D022 TaPd3 [I4/mmm, #139], Cd dopant on a Ta site, 1-in-9 replacement
functional: DFT-PBEsol
substitutional energy: 0.87 eV

Sr2SnO4 [P4_2/ncm, #138]
functional: DFT-HSE06
cell parameter a: 5.779 Å
c: 12.43 Å

Fr2NbSeBr5 [I4mm, #107], (100) face, t_film = 11.3 Å
functional: HSE12
valence band maximum below the vacuum level: 6.95 eV

Zr3Ti4N7 [R-3m, #166]
functional: optB88-vdW
electronic DOS in a window of about ±0.4 eV centered on the Fermi energy: 0.395 states/eV per atom